Simulation summary

1. wurtzite gallium(III) nitride in #186, complex of a Si-on-Ga substitution and a Mn-on-Ga substitution, charge 0, spin 5/2, about Cs symmetry, nucleus: Ga with 4 N at 1.91 to 1.96 Å, 3.2 Å from the atom with the most spin, mean of 2 alike: HSE06 (remark: the isotropic part lacks core polarization) isotropic hf interaction constant a of ⁶⁹Ga 7.96 MHz, b(⁶⁹Ga) (axial hf term, A∥ = a + 2b) 0.58 MHz